* AlB$_3$PSbAs$_2$ (Cm): optPBE-vdW (remark: doubtful: it includes the strain energy of another functional's geometry) E$_f$ 0.13 eV per atom
* Hf2ZrS3Se3 (Cm): MACE-MPA-0 (machine-learned potential) (remark: doubtful: it includes the strain energy of another functional's geometry) E$_f$ -1.45 eV per atom
* CaPtSi (P2$_1$3): r2SCAN E$_f$ -1.07 eV per atom
* LaAgSeTe (P2$_1$/c): r2SCAN+rVV10 E$_f$ -1.42 eV per atom
* Hf3Ag (Pm-3n): HSE06 (remark: doubtful: it includes the strain energy of another functional's geometry) E$_f$ 0.13 eV per atom
* Y3Sc2InN6 (Pmm2): SevenNet-l3i5 (machine-learned potential) E$_f$ -1.43 eV per atom
* Zn3Mo2O9 (P21/m): LDA (remark: doubtful: it includes the strain energy of another functional's geometry) E$_f$ -2.13 eV per atom
* La$_4$RuCu$_3$ (Pmm2): PBEsol E$_f$ -0.14 eV per atom
* SrAsP$_2$ (Cm): MACE-MPA-0 (machine-learned potential) E$_f$ -0.63 eV per atom
* Co$_2$Pt$_7$ (Fmmm): r2SCAN E$_f$ -0.13 eV per atom
* BaCaZn2Ge2 (P-3m1): SOGGA (remark: doubtful: it includes the strain energy of another functional's geometry) E$_f$ -0.52 eV per atom
* Rb$_3$Tl$_3$Cl$_2$Br$_4$ (Cm): HSE06 E$_f$ -1.49 eV per atom